{"compound": "Ag3SSe3Ta", "space_group": "R3m, No. 160", "system": "point defect Vac_S (q = 0), 32-atom supercell, referenced to the pure elements", "method": "PET-MAD-S 1.6 (machine-learned potential)", "formation energy [eV]": 2.93}
{"compound": "Ca5Mg", "space_group": "P4/mmm", "system": "neutral Mg vacancy, 24-atom cell, Ca-rich", "method": "r2SCAN", "formation energy [eV]": 0.70}
{"compound": "Ag4Ca3Mg7", "space_group": "C2/m, No. 12", "system": "point defect Vac_Ca (q = 0) (14-fold site), 42-atom supercell, referenced to the pure elements", "method": "HSE06", "remark": "doubtful: it includes the strain energy of another functional's geometry", "formation energy [eV]": 1.77}
{"compound": "VNi14Ge", "space_group": "P4/mmm", "system": "neutral Ni vacancy (site 1 of 5), 32-atom cell, from the pure elements", "method": "PBEsol", "formation energy [eV]": 1.53}
{"compound": "Al2CuMnPt2Ti2", "space_group": "P-4m2, No. 115", "system": "point defect Vac_Pt (q = 0) (site 2 of 2), 32-atom supercell, referenced to the pure elements", "method": "PET-MAD-S 1.6 (machine-learned potential)", "formation energy [eV]": 2.75}
{"compound": "Al2Ni2PtRu", "space_group": "P4mm, No. 99", "system": "point defect Vac_Ru (q = 0), 24-atom supercell, referenced to the pure elements", "method": "PBEsol", "formation energy [eV]": 1.19}
{"compound": "SrZrN2", "space_group": "R-3m", "system": "neutral Zr-on-Sr antisite, 52-atom cell, from the pure elements", "method": "LDA", "remark": "doubtful: it includes the strain energy of another functional's geometry", "formation energy [eV]": -1.23}
{"compound": "RbKCa2Sb2", "space_group": "P4mm", "system": "neutral Rb vacancy, 24-atom cell, from the pure elements", "method": "LAK", "remark": "doubtful: it includes the strain energy of another functional's geometry", "formation energy [eV]": 2.26}
{"compound": "AgIn3Sb2Te2", "space_group": "P-4m2, No. 115", "system": "point defect Sb_Ag (q = 0), 32-atom supercell, referenced to the pure elements", "method": "r²SCAN+D3(BJ)+SOC", "remark": "doubtful: it includes the strain energy of another functional's geometry", "formation energy [eV]": 1.99}
{"compound": "Ag5Ga3Sr2", "space_group": "P-4m2, No. 115", "system": "point defect Vac_Sr (q = 0), 30-atom supercell, referenced to the pure elements", "method": "HSE06", "remark": "doubtful: it includes the strain energy of another functional's geometry", "formation energy [eV]": 3.00}
{"compound": "AlGaNP", "space_group": "Pmn21, No. 31", "system": "point defect Ga_P (q = 0), 32-atom supercell, referenced to the pure elements", "method": "PET-OMat-S+D3(BJ) (machine-learned potential)", "formation energy [eV]": 2.58}
{"compound": "CdPb2SeTe2", "space_group": "C2/m, No. 12", "system": "point defect Vac_Pb (q = 0) (next to 1 Se and 5 Te), 36-atom supercell, referenced to the pure elements", "method": "r²SCAN+rVV10", "remark": "doubtful", "formation energy [eV]": 2.02}
{"compound": "CaGe2Pd5Y", "space_group": "P4/mmm, No. 123", "system": "point defect H_i (q = 0), 36-atom supercell, referenced to the pure elements", "method": "MACE-MPA-0 (machine-learned potential)", "formation energy [eV]": -0.01}
{"compound": "Ga2InN6Sc3", "space_group": "Amm2, No. 38", "system": "point defect In_Sc (q = 0) (site 3 of 3), 24-atom supercell, referenced to the pure elements", "method": "r2SCAN", "formation energy [eV]": 4.50}
{"compound": "Fe6P4Zr", "space_group": "P-6m2, No. 187", "system": "point defect Vac_Fe (q = 0) (4-fold site), 33-atom supercell, referenced to the pure elements", "method": "SevenNet-0 (machine-learned potential)", "formation energy [eV]": 0.54}
{"compound": "Au7Cu2", "space_group": "P-62m", "system": "neutral Cu vacancy, 27-atom cell, Au-rich", "method": "PET-OMat-S (machine-learned potential)", "formation energy [eV]": 0.31}